Relaxed structures from a DFT study of Sn on In's site at the P core of the 90° Shockley partial in InP (F-43m)

They can include metastable forms and reference structures, such as a clean host or a free molecule. Learned potentials proposed many of the starting structures, and made any amorphous part.

The defect in the dipole's cell (In287P288Sn, charge +1), relaxed in r2SCAN:
576
Lattice="20.4103 -20.5032 0.021 22.9027 20.5032 -0.0398 0 0 16.707" pbc="T T T"
P 11.418 -10.668 0.022
P 21.14 -7.263 0.002
P 28.297 -7.281 0.008
In 30.696 -6.48 0.011
In 8.953 -6.365 0.015
In 23.547 -6.404 0.003
P 30.778 -3.879 -0.009
P 37.693 -3.934 0
P 8.852 -3.811 0.014
In 3.963 -2.981 0.006
In 18.931 -2.985 -0.002
In 26.103 -2.948 0.011
P 19.366 -0.452 -0.008
In 1.104 0.424 0.002
In 8.177 0.401 0.031
P 36.879 2.934 -0.009
P 22.072 2.991 -0.011
In 17.378 3.899 -0.005
In 24.484 3.87 -0.012
P 17.443 6.442 0.004
P 24.6 6.421 -0.007
P 31.885 6.357 0.038
In 19.833 7.281 -0.005
In 27.02 7.267 -0.001
In 34.309 7.254 -0.007
P 12.65 9.782 -0.012
P 19.843 9.831 0.002
P 27.056 9.825 -0.007
In 15.045 10.615 0.03
In 22.239 10.692 -0.011
In 29.475 10.686 0.007
P 22.184 13.249 -0.017
P 29.442 13.247 -0.015
In 17.398 14.02 -0.006
In 24.59 14.103 -0.022
In 19.641 17.492 -0.033
P 3.526 -0.444 0.066
In 31.874 3.781 0.112
P 15.011 13.167 0.086
In 14.545 0.588 0.194
In 33.206 -3.064 0.262
P 33.932 -0.603 0.9
In 12.054 0.588 1.462
P 36.003 -0.628 1.74
P 12.756 -3.717 1.93
In 12.674 -6.295 2.031
P 30.057 -0.501 2.011
In 40.846 0.447 2.037
In 25.373 0.453 2.004
P 11.424 3.032 2.011
In 6.753 3.891 2.03
In 13.787 3.932 2.046
In 9.065 7.269 2.029
In 23.225 17.508 2.049
P 22.836 20.054 2.045
P 17.622 -17.508 2.088
In 20.035 -16.65 2.094
P 19.911 -14.096 2.093
P 27.08 -14.064 2.065
In 15.033 -13.264 2.098
In 22.318 -13.246 2.091
P 15.038 -10.685 2.093
P 22.283 -10.688 2.088
P 29.449 -10.688 2.078
In 31.857 -9.908 2.085
In 10.217 -9.76 2.115
In 17.465 -9.824 2.095
In 24.682 -9.831 2.09
P 31.844 -7.36 2.09
P 17.52 -7.257 2.099
P 24.718 -7.272 2.088
P 10.233 -7.176 2.102
In 19.945 -6.406 2.092
In 27.114 -6.437 2.094
P 27.226 -3.875 2.08
P 5.221 -3.818 2.106
P 20.108 -3.845 2.094
In 36.507 -3.144 2.097
In 22.53 -2.969 2.077
In 29.604 -3.027 2.101
In 7.646 -2.916 2.14
In 15.283 -2.926 2.059
P 15.912 -0.441 2.116
P 22.944 -0.428 2.058
In 4.779 0.427 2.13
In 18.282 0.425 2.108
P 4.388 2.974 2.07
P 18.509 2.982 2.083
P 25.709 2.994 2.062
In 35.553 3.726 2.078
In 28.162 3.826 2.074
In 20.899 3.855 2.084
P 35.509 6.319 2.068
P 21.007 6.411 2.085
P 28.246 6.39 2.079
P 13.841 6.468 2.081
In 30.679 7.242 2.131
In 16.245 7.256 2.092
In 23.405 7.281 2.084
P 16.246 9.804 2.115
P 23.438 9.839 2.081
P 30.708 9.821 2.095
In 18.637 10.657 2.092
In 25.849 10.697 2.081
P 18.586 13.211 2.093
P 25.813 13.257 2.071
In 20.973 14.082 2.074
In 28.23 14.126 2.076
P 20.836 16.638 2.056
In 34.229 -6.545 2.215
P 7.232 -0.379 2.251
P 33.038 2.887 2.252
P 34.147 -4.003 2.389
In 32.36 0.426 2.658
P 12.325 -0.419 3.857
In 28.829 0.43 4.046
In 37.091 0.429 3.993
In 11.646 -2.883 4.089
P 26.448 -0.442 4.13
P 39.563 -0.441 4.054
In 1.131 0.43 4.15
P 14.925 2.971 4.121
P 36.851 2.97 4.148
P 7.871 3.101 4.14
In 39.292 3.84 4.13
In 10.263 3.928 4.109
P 10.256 6.473 4.119
P 24.435 16.645 4.142
In 19.634 17.522 4.129
P 21.225 -17.522 4.181
In 23.627 -16.665 4.184
P 16.276 -14.105 4.18
P 23.504 -14.11 4.179
In 25.899 -13.26 4.172
In 18.698 -13.248 4.179
P 11.423 -10.678 4.194
P 18.676 -10.689 4.178
P 25.852 -10.705 4.175
In 28.248 -9.885 4.17
In 13.836 -9.765 4.172
In 21.089 -9.835 4.177
P 21.139 -7.275 4.175
P 28.249 -7.34 4.177
P 13.863 -7.182 4.152
In 30.657 -6.6 4.186
In 16.314 -6.365 4.183
In 23.541 -6.408 4.174
In 9.032 -6.235 4.193
P 30.645 -4.073 4.153
P 23.688 -3.851 4.166
P 37.695 -3.907 4.198
P 16.438 -3.802 4.189
P 9.067 -3.63 4.199
In 3.937 -2.992 4.185
In 18.905 -2.966 4.177
In 26.086 -2.986 4.168
P 3.533 -0.45 4.174
P 19.366 -0.435 4.236
In 14.722 0.398 4.193
In 21.79 0.437 4.18
P 29.361 2.945 4.182
P 22.09 2.986 4.165
In 17.312 3.828 4.163
In 24.503 3.86 4.156
P 17.409 6.388 4.18
P 24.619 6.419 4.164
P 31.882 6.354 4.243
In 19.803 7.247 4.172
In 34.313 7.24 4.163
In 12.651 7.282 4.166
In 27.037 7.28 4.165
P 12.639 9.825 4.172
P 19.829 9.803 4.176
P 27.083 9.848 4.163
In 15.049 10.609 4.208
In 22.224 10.675 4.17
In 29.505 10.733 4.174
P 22.175 13.232 4.162
P 29.511 13.313 4.158
In 17.394 14.04 4.185
In 24.578 14.091 4.157
In 31.853 3.779 4.333
P 15.024 13.152 4.259
In 8.358 0.582 4.379
In 32.929 -3.122 4.479
P 32.256 -0.636 5.126
In 10.844 0.582 5.652
P 30.178 -0.637 5.949
P 36.123 -0.504 6.134
In 40.819 0.431 6.146
In 29.583 -3.129 6.234
In 25.357 0.462 6.246
P 11.431 3.032 6.174
In 20.89 3.839 6.249
In 13.82 3.856 6.223
In 28.129 3.856 6.244
P 13.833 6.414 6.238
In 9.065 7.266 6.22
P 25.804 13.239 6.243
In 20.972 14.091 6.246
In 28.219 14.104 6.24
P 20.827 16.65 6.222
In 23.219 17.519 6.226
P 22.845 20.069 6.192
P 17.599 -17.52 6.261
In 20.019 -16.664 6.267
P 19.9 -14.106 6.27
P 27.08 -14.071 6.274
In 22.31 -13.256 6.269
In 15.074 -13.22 6.268
P 15.053 -10.655 6.257
P 22.275 -10.696 6.268
P 29.449 -10.688 6.26
In 31.851 -9.886 6.287
In 10.22 -9.764 6.281
In 17.48 -9.815 6.264
In 24.673 -9.838 6.259
P 17.531 -7.256 6.257
P 24.705 -7.282 6.263
P 31.843 -7.341 6.296
P 10.234 -7.179 6.278
In 27.104 -6.459 6.264
In 19.953 -6.406 6.262
In 12.674 -6.299 6.264
P 20.109 -3.851 6.256
P 27.194 -3.904 6.26
P 5.201 -3.847 6.263
P 12.746 -3.715 6.27
In 36.507 -3.051 6.273
In 22.528 -2.978 6.258
In 7.613 -2.921 6.264
In 15.254 -2.913 6.301
P 6.987 -0.435 6.313
P 22.958 -0.441 6.263
In 4.619 0.42 6.298
In 18.122 0.43 6.309
P 4.378 2.979 6.258
P 18.486 2.975 6.256
P 25.693 3.003 6.253
In 35.642 3.848 6.278
In 6.753 3.881 6.256
P 21.002 6.399 6.257
P 28.236 6.413 6.262
P 35.558 6.406 6.253
In 16.228 7.242 6.269
In 23.404 7.267 6.251
In 30.666 7.269 6.307
P 16.24 9.793 6.294
P 23.436 9.825 6.254
P 30.704 9.84 6.27
In 18.634 10.645 6.263
In 25.847 10.68 6.252
P 18.591 13.197 6.263
In 34.236 -6.535 6.363
P 15.663 -0.377 6.418
P 33.221 2.942 6.43
P 34.188 -3.989 6.474
In 33.85 0.471 6.815
P 10.572 -0.437 8.03
In 29.123 0.438 8.183
In 37.363 0.403 8.167
In 25.892 -13.209 8.346
P 25.871 -10.658 8.349
In 28.274 -9.833 8.344
P 13.896 -7.229 8.329
P 16.491 -3.843 8.347
P 23.698 -3.842 8.35
In 26.098 -2.961 8.334
In 11.272 -2.904 8.26
P 19.369 -0.454 8.345
P 39.745 -0.457 8.279
P 26.643 -0.436 8.26
In 21.767 0.441 8.328
P 36.878 2.934 8.344
P 7.931 2.979 8.322
P 22.075 2.988 8.343
P 29.394 2.974 8.311
P 15.002 3.104 8.333
In 10.292 3.887 8.273
In 17.376 3.898 8.347
In 24.488 3.867 8.338
In 39.294 3.853 8.323
P 10.254 6.436 8.3
P 24.602 6.419 8.346
In 12.654 7.245 8.326
In 19.832 7.28 8.347
In 34.31 7.255 8.346
P 12.645 9.791 8.34
P 27.057 9.823 8.347
In 22.238 10.692 8.342
P 22.183 13.249 8.335
P 29.442 13.247 8.338
In 17.392 14.022 8.348
In 24.589 14.102 8.331
P 24.452 16.658 8.313
In 19.636 17.491 8.32
P 21.215 -17.525 8.357
In 23.613 -16.663 8.362
P 16.279 -14.092 8.361
P 23.508 -14.103 8.357
In 18.701 -13.239 8.361
P 11.419 -10.667 8.376
P 18.674 -10.678 8.358
In 13.845 -9.798 8.353
In 21.088 -9.827 8.356
P 21.137 -7.266 8.356
P 28.303 -7.274 8.351
In 8.953 -6.366 8.369
In 16.337 -6.396 8.351
In 23.543 -6.404 8.351
In 30.699 -6.441 8.371
P 30.784 -3.871 8.366
P 37.687 -3.933 8.352
P 8.853 -3.812 8.367
In 3.963 -2.981 8.359
In 18.934 -2.987 8.352
P 3.527 -0.444 8.419
In 1.104 0.424 8.355
In 8.181 0.403 8.386
P 17.442 6.442 8.355
P 31.886 6.359 8.393
In 27.022 7.263 8.354
P 19.842 9.831 8.354
In 15.041 10.62 8.383
In 29.475 10.686 8.36
P 15.004 13.172 8.437
In 14.544 0.59 8.549
In 31.87 3.782 8.465
In 33.187 -3.082 8.626
P 33.934 -0.618 9.247
In 12.053 0.591 9.819
P 36.003 -0.628 10.095
P 12.756 -3.718 10.283
In 25.38 0.451 10.335
P 17.623 -17.509 10.441
In 20.035 -16.65 10.447
P 19.911 -14.096 10.446
P 27.081 -14.063 10.419
In 22.318 -13.246 10.444
P 15.037 -10.686 10.447
P 22.284 -10.687 10.441
P 29.449 -10.686 10.428
In 31.856 -9.904 10.443
In 17.465 -9.824 10.449
In 24.682 -9.831 10.44
P 31.843 -7.355 10.448
P 24.718 -7.272 10.437
In 19.945 -6.406 10.446
In 27.114 -6.436 10.428
In 12.674 -6.296 10.384
P 27.228 -3.874 10.424
In 22.529 -2.968 10.435
In 29.605 -3.027 10.431
In 15.283 -2.928 10.412
P 30.049 -0.498 10.357
P 22.948 -0.429 10.412
In 40.847 0.447 10.391
P 4.389 2.974 10.424
P 11.425 3.035 10.364
P 18.508 2.982 10.435
P 25.71 2.992 10.416
In 35.553 3.723 10.432
In 28.164 3.82 10.426
In 6.753 3.892 10.384
In 13.787 3.936 10.399
In 20.898 3.855 10.434
P 35.508 6.317 10.421
P 21.006 6.41 10.437
P 28.247 6.385 10.437
P 13.841 6.471 10.432
In 9.065 7.27 10.382
In 16.246 7.257 10.445
In 23.405 7.281 10.436
P 23.438 9.838 10.433
P 30.708 9.82 10.449
In 18.637 10.657 10.444
In 25.849 10.697 10.433
P 18.586 13.21 10.444
P 25.813 13.257 10.423
In 20.973 14.083 10.427
In 28.229 14.127 10.43
P 20.836 16.638 10.408
In 23.225 17.508 10.401
P 22.837 20.054 10.399
In 15.033 -13.265 10.451
In 10.217 -9.761 10.469
P 17.52 -7.258 10.454
P 10.233 -7.176 10.456
P 5.221 -3.818 10.459
P 20.108 -3.845 10.454
In 36.516 -3.138 10.456
In 7.646 -2.916 10.494
P 15.91 -0.442 10.468
In 4.779 0.427 10.483
In 18.28 0.425 10.459
In 30.679 7.241 10.484
P 16.246 9.805 10.465
In 34.231 -6.551 10.573
P 7.233 -0.379 10.603
P 33.036 2.879 10.605
P 34.16 -4.007 10.749
In 32.353 0.415 10.988
P 12.326 -0.419 12.212
In 37.092 0.429 12.344
In 11.645 -2.883 12.442
P 39.564 -0.441 12.409
In 28.813 0.432 12.372
P 21.226 -17.521 12.534
In 23.627 -16.664 12.537
P 16.277 -14.104 12.533
P 23.504 -14.109 12.532
In 25.9 -13.259 12.525
In 18.699 -13.247 12.533
P 11.422 -10.679 12.548
P 18.678 -10.687 12.532
P 25.852 -10.703 12.527
In 28.249 -9.893 12.521
In 13.836 -9.766 12.526
In 21.091 -9.834 12.53
P 21.143 -7.273 12.529
P 28.246 -7.341 12.52
P 13.863 -7.182 12.506
In 16.313 -6.365 12.537
In 23.545 -6.408 12.522
In 9.032 -6.235 12.547
P 30.653 -4.074 12.53
P 16.436 -3.802 12.544
P 23.699 -3.849 12.529
In 3.938 -2.992 12.537
In 18.9 -2.965 12.532
In 26.088 -2.969 12.488
P 3.534 -0.45 12.527
P 26.437 -0.433 12.484
In 1.132 0.431 12.503
In 14.722 0.398 12.546
In 21.787 0.44 12.527
P 29.361 2.937 12.544
P 14.924 2.971 12.473
P 22.087 2.989 12.518
P 36.852 2.97 12.502
P 7.871 3.1 12.494
In 17.312 3.828 12.516
In 39.294 3.841 12.483
In 10.263 3.926 12.464
In 24.5 3.861 12.505
P 17.409 6.387 12.532
P 24.617 6.42 12.517
P 10.256 6.471 12.472
In 19.803 7.247 12.524
In 34.313 7.239 12.516
In 12.653 7.277 12.52
In 27.036 7.281 12.518
P 12.643 9.82 12.524
P 19.829 9.803 12.528
P 27.082 9.848 12.517
In 22.224 10.675 12.522
In 29.504 10.734 12.528
P 22.175 13.232 12.515
P 29.511 13.313 12.512
In 17.4 14.038 12.538
In 24.578 14.091 12.509
P 24.436 16.646 12.494
In 19.641 17.523 12.484
In 30.657 -6.633 12.552
P 37.704 -3.908 12.553
P 9.066 -3.63 12.553
P 19.364 -0.434 12.587
P 31.881 6.351 12.596
In 15.053 10.603 12.562
P 15.031 13.146 12.613
In 8.358 0.58 12.732
In 31.856 3.776 12.685
In 32.965 -3.123 12.833
P 32.253 -0.65 13.483
In 10.843 0.581 14.006
P 30.175 -0.638 14.308
P 36.119 -0.506 14.485
In 40.82 0.433 14.499
P 11.432 3.031 14.528
P 22.846 20.07 14.546
P 17.601 -17.518 14.614
In 20.021 -16.661 14.62
P 19.903 -14.103 14.624
P 27.08 -14.071 14.627
In 22.312 -13.252 14.622
In 15.075 -13.22 14.622
P 15.054 -10.655 14.61
P 22.28 -10.69 14.621
P 29.45 -10.69 14.614
In 31.858 -9.904 14.641
In 10.219 -9.765 14.634
In 17.481 -9.814 14.618
In 24.679 -9.832 14.613
P 17.532 -7.255 14.61
P 24.714 -7.268 14.617
P 10.233 -7.179 14.632
In 27.123 -6.484 14.618
In 19.954 -6.405 14.615
In 12.673 -6.299 14.618
P 27.218 -3.888 14.611
P 5.2 -3.847 14.616
P 20.11 -3.849 14.609
P 12.744 -3.715 14.624
Sn 29.606 -3.128 14.583
In 36.521 -3.051 14.628
In 22.526 -2.972 14.611
In 7.612 -2.921 14.617
P 22.949 -0.436 14.615
In 25.342 0.472 14.597
P 4.378 2.979 14.612
P 18.485 2.977 14.609
P 25.686 3.008 14.607
In 20.888 3.841 14.602
In 35.645 3.848 14.631
In 6.753 3.88 14.61
In 13.822 3.851 14.577
In 28.122 3.858 14.597
P 13.836 6.41 14.591
P 21.001 6.401 14.611
P 28.235 6.413 14.615
P 35.558 6.405 14.607
In 16.23 7.239 14.623
In 9.065 7.262 14.573
In 23.403 7.268 14.604
P 16.243 9.79 14.648
P 23.435 9.826 14.607
P 30.703 9.839 14.623
In 18.637 10.643 14.617
In 25.846 10.681 14.604
P 18.595 13.196 14.617
P 25.804 13.24 14.596
In 20.975 14.091 14.6
In 28.218 14.104 14.593
P 20.832 16.65 14.577
In 23.222 17.52 14.579
P 31.857 -7.355 14.651
In 34.25 -6.545 14.719
In 15.25 -2.912 14.654
P 6.985 -0.436 14.665
In 4.617 0.421 14.651
In 18.122 0.431 14.661
In 30.666 7.268 14.66
P 34.2 -3.996 14.832
P 15.664 -0.377 14.77
P 33.222 2.938 14.781
In 33.851 0.472 15.177
P 10.569 -0.438 16.384
In 37.361 0.403 16.52
In 11.272 -2.903 16.615
P 39.744 -0.456 16.631
P 26.623 -0.428 16.615
In 29.083 0.448 16.591
In 10.291 3.883 16.627
P 21.215 -17.524 16.711
In 23.613 -16.663 16.715
P 16.28 -14.091 16.715
P 23.507 -14.102 16.711
In 18.702 -13.238 16.714
In 25.891 -13.211 16.699
P 18.676 -10.677 16.711
P 25.868 -10.658 16.703
In 13.845 -9.798 16.706
In 21.09 -9.826 16.71
In 28.274 -9.845 16.701
P 13.896 -7.229 16.682
In 16.336 -6.395 16.704
P 16.488 -3.842 16.7
P 23.71 -3.84 16.693
In 21.763 0.445 16.684
P 7.93 2.978 16.676
P 29.393 2.975 16.66
P 15.004 3.102 16.688
In 39.296 3.854 16.677
P 10.254 6.433 16.654
In 12.656 7.236 16.68
P 24.453 16.658 16.668
